1. amorphous InGaZnO4 of low density (4.75 g/cm³), O atom (bonded to 3 In and 1 Ga; 3.19 Å from the defect) at interstitial H (charge -1; as a hydroxyl; nearest metals In at 2.5 Å, Zn at 2.6 Å, In at 2.8 Å, Zn at 2.8 Å and Zn at 2.8 Å): HSE06 on r2SCAN geometries (remark: such values missed their lab check; a learned potential made the glass; metals trap two of the electrons, and in HSE06 such forms are almost never as stable as charge +1; includes a lasting rearrangement of the glass) ¹⁷O QCC (C_Q) -3.14 MHz